First-principles data

Crystal, Space group, Method, Elastic stiffness c44 [GPa], Poisson's ratio νH in the Hill approximation, Longitudinal wave speed cL in a polycrystal [km/s], "Speed of sound (shear waves, polycrystal) [km/s]", Debye characteristic temperature from elastic data [K]
TaNbMo, P3m1, MACE-MPA-0 (machine-learned potential), 85.28, 0.390, 5.085, 2.163, 281.6